Na$_{5}$F$_{4}$Br (space group I4/m)
functional: r2SCAN+D3(BJ)
volume: 14.9 Å³ per atom

Co$_{8}$N (space group Fm$\bar{3}$m), +1.5% shear deformation between [001] and [110]
functional: SevenNet-0 (machine-learned potential)
ΔE vs. the undeformed cell: 0.573 meV atom⁻¹
stress in shear: 1.171 GPa

InHgF$_{3}$ (space group Pm$\bar{3}$m)
functional: PBEsol
volume: 18.4 Å³ per atom

Ag$_{2}$ZnGeTe$_{4}$ (space group I$\bar{4}$2m)
functional: PET-OMat-S (machine-learned potential)
remark: without LO-TO splitting
highest phonon wavenumber at q = 0 (without LO–TO splitting): 204 cm-1

Y3CuSi2Al3 (space group P-62m), on the lattice of Y3CuGa2Al3
functional: PBEsol
basal-plane resistivity due to electron-phonon scattering at 300 K: 34.56 μΩ·cm
300 K lattice-scattering resistivity along c: 55.91 μΩ·cm
electron-phonon coupling strength λ: 0.403
conduction-electron mean free path at 300 K: 5.644 nm

InGa$_{2}$Sb$_{3}$ (space group I$\bar{4}$m2), at a pressure of 3 GPa
functional: HSE06
calculated E$_{gap}$: 0.85 eV

ordered Sc$_{0.25}$Ga$_{0.25}$Al$_{0.5}$N (space group P3m1)
functional: PET-OMat-S (machine-learned potential)
bulk modulus K: 165 GPa

NaAgTe (space group P63/mmc)
functional: SevenNet-0 (machine-learned potential)
bulk modulus K: 29 GPa

B$_{3}$AlAsSb$_{3}$ (space group R3m)
functional: HSE06
DOS within ~0.2 eV of E$_{F}$: 0.107 states/eV per atom

zincblende BP (space group F$\bar{4}$3m), -3.6% [001] uniaxial strain, lateral dimensions fixed
functional: PBEsol
ΔE vs. the undeformed cell: 16.59 meV atom⁻¹
σ$_{uniaxial}$ (tensile > 0): -12.91 GPa

PdIn$_{3}$ (space group Cmcm)
functional: PET-OMat-S (machine-learned potential)
heat of formation: -0.16 eV atom⁻¹

ordered In$_{2}$S$_{2}$Te$_{0.5}$Se$_{0.5}$ (space group C2/m)
functional: HSE06
calculated smallest direct gap: 0.715 eV

RbCo2P2 (space group I4/mmm)
functional: PBEsol
heat of formation: -0.63 eV atom⁻¹

Co$_{2}$LiSn (space group Fm$\bar{3}$m)
functional: HSE06
remark: doubtful: a missing or small moment may come from starting with too little spin, or none
minimum optical phonon frequency ω$_{min}$ at the Γ point (imaginary modes negative): 232.6 cm-1

VGeBi (space group I4mm)
functional: HSEsol
volume: 18.2 Å³ per atom

KCuH$_{2}$ (space group C2/m), +1% [001] uniaxial strain
functional: PET-MAD-S 1.6+D3(BJ) (machine-learned potential)
volume: 15.2 Å³ per atom

Mn6N (space group P-31m), +1.6% biaxial strain in the (0001) plane
functional: HSE06
minimum optical phonon frequency ω$_{min}$ at the Γ point (imaginary modes negative): -40.51 cm-1

In$_{2}$SnS (space group R$\bar{3}$m)
functional: PBEsol
bulk modulus K: 51 GPa

KAsTe$_{2}$ (space group R3m)
functional: HSE06
calculated E$_{gap}$: 1.13 eV

Fr2MoOI5 (space group I4mm), -1.5% uniaxial strain along [110]
functional: r2SCANh
remark: not the ground state
highest spin moment of any atom: 0.474 μ_B
ΔE vs. the undeformed cell: 0.291 meV atom⁻¹
σ$_{uniaxial}$ (tensile > 0): -0.142 GPa

MnFe$_{2}$Ni (space group I4/mmm)
functional: r2SCAN
remark: doubtful: it relaxed to a cell whose proportions differ from the given one's by over 8%
net spin moment: 2.43 μB per atom

CaLaPdCu (space group Amm2)
functional: MACE-MPA-0 (machine-learned potential)
bulk modulus K: 45 GPa

TiTaAl$_{2}$ (space group Cmmm)
functional: WC
DOS within ~0.2 eV of E$_{F}$: 0.624 states/eV per atom
Fermi velocity averaged over the Fermi surface: 4.281 10⁵ m/s

C$_{6}$Br$_{4}$O$_{6}$Ru$_{2}$ (space group C2/m)
functional: HSE06+D3(BJ)
calculated E$_{gap}$: 3.55 eV